DFT results

Within r2SCAN+rVV10, Ca₂Li₂STeF₂ [P4mm] is found to have an average electron effective mass of 0.45 m0.